First-principles data

K2NaPuO5 (Immm) was studied in DFT-r2SCAN, where its first-neighbor distance r(Pu–O) equals 1.93 Å, its first-neighbor distance r(K–O) equals 2.63 Å and its first-neighbor distance r(Na–O) equals 2.93 Å.
Within DFT-r2SCAN, FeCo2SnN (P4/mmm) is found to have an electric field gradient (EFG) Vzz at tin nuclei of 2.32 ×10²¹ V/m², an electric field gradient asymmetry η at the tin nucleus of 0.00, an electric field gradient (EFG) Vzz at nitrogen nuclei of -0.51 ×10²¹ V/m², an electric field gradient asymmetry η at the nitrogen nucleus of 0.00, a magnitude of e²qQ/h at the N site of 0.253 MHz and a highest pure quadrupole resonance frequency of nitrogen of 0.190 MHz.